Simulation summary

compound & space group & case & method & remark & result \\
\hline
alpha-quartz SiO2 & P3221 & P on Si's site next to a vacancy of Si, charge -3, C1 symmetry & PBEsol at r²SCAN's lattice & further local modes may be missing & shortest P–O bond length at the defect 1.460 Å \\
InGaZnO4 & P2/m & P on O's site, Ga and Zn ordered in rows, charge +1, C1 but nearly Cs symmetry & HSE06 at r²SCAN's lattice & the structure may be metastable in r2SCAN & length of the defect's P-O bond 1.691 Å \\